BaCu2As2 (space group #129), same cell size and shape as BaCu2Sb2 by DFT-HSE06 (remark: without LO-TO splitting) -> highest Γ-point phonon frequency 145 cm⁻¹
Mo2Pd5Ir (space group #38), applied [100]–[001] shear of +3.38% by DFT-r2SCAN (remark: without LO-TO splitting) -> highest Γ-point phonon frequency 231 cm⁻¹
LiTlSSe (space group I212121) by MACE-MPA-0 (machine-learned potential) (remark: without LO-TO splitting) -> highest Γ-point phonon frequency 335 cm⁻¹
GePTe3 (space group #148), +1.5% isotropic strain within the (0001) plane by DFT (LDA) (remark: without LO-TO splitting) -> highest Γ-point phonon frequency 292 cm⁻¹
TaIrRhZn (space group #119) by DFT (LDA) (remark: without LO-TO splitting) -> highest Γ-point phonon frequency 206 cm⁻¹
Cs2GeCl2I2 (space group #139) by DFT-r2SCAN (remark: without LO-TO splitting) -> highest Γ-point phonon frequency 140 cm⁻¹
TaMnIrAl (space group F-43m), +1.5% uniaxial strain along [111], other dimensions held by MACE-MPA-0 (machine-learned potential) (remark: without LO-TO splitting) -> highest Γ-point phonon frequency 287 cm⁻¹
Al2BP3 (space group #119), applied [001]–[110] shear of +2.25% by DFT-r2SCAN (remark: without LO-TO splitting) -> highest Γ-point phonon frequency 650 cm⁻¹
Li2SrI4 (space group #12) by DFT-PBEsol (remark: without LO-TO splitting) -> highest Γ-point phonon frequency 312 cm⁻¹
AlSiCN (space group #156), -2.4% isotropic strain within the (0001) plane by DFT-r2SCAN (remark: without LO-TO splitting) -> highest Γ-point phonon frequency 856 cm⁻¹
Ba2CdO3 (space group #71) by DFT-PBEsol (remark: without LO-TO splitting) -> highest Γ-point phonon frequency 377 cm⁻¹
Zr2TiCu (space group #123), +2% isotropic strain within the (100) plane by DFT-HSE06 (remark: without LO-TO splitting) -> highest Γ-point phonon frequency 231 cm⁻¹